Simulation summary

the conversion of adsorbed Al(C2H5)3 and adsorbed ScCl3 into adsorbed Al(C2H5)3Cl and adsorbed ScCl2 on Al/Sc-terminated Al3Sc(111) was studied in rev-vdW-DF2 (remark: the saddle is only one stage's, and another may be higher; DFT didn't follow the whole path), where its length of the breaking Sc-Cl bond in the transition state equals 3.72 Å, its forming Al-Cl bond distance at the TS equals 2.22 Å, its magnitude of the imaginary frequency at the transition state in the rigid-slab approximation equals 47 cm-1, its q_Bader(ads) at the TS equals -0.74 e and its ZPE correction to E_a,fwd equals -0.01 eV.